Simulation summary

ωB97M-V//ωB97X-D3(BJ) predicts that the reactant complex of the gas-phase protolysis Al(CH3CH(CH3)O)(CH3)2 + N2H4 → Al(NH2NH)(CH3)2 + CH3CH(CH3)OH (S = 0) (remark: not checked against measurements) has a H(298 K) − ΣH(free reactants, 298 K) of -108.2 kJ mol⁻¹.